First-principles data

crystal	symmetry	functional	calculated Eg^dir − Eg (DD-RSH-CAM) [eV]
rhombohedral Ba₃BiO₃Br₃	R3m, No. 160	DD-RSH-CAM with spin-orbit coupling	0.14
orthorhombic K₂TlCl₃	Cmcm, No. 63	DD-RSH-CAM with spin-orbit coupling	0.00
hexagonal NaBeP	P6₃/mmc, No. 194	DD-RSH-CAM	0.38
Ba2MgPoO6	Fm-3m	DD-RSH-CAM with spin-orbit coupling	0.00
hexagonal Li₂MgS₂	P6₃mc, No. 186	DD-RSH-CAM	0.00
α-BaZn₂P₂	-	DD-RSH-CAM with spin-orbit coupling	0.00
trigonal NaLiHgS₂	P3m1, No. 156	DD-RSH-CAM with spin-orbit coupling	0.00
orthorhombic Lu₃O₄I	Cmcm, No. 63	DD-RSH-CAM with spin-orbit coupling	0.15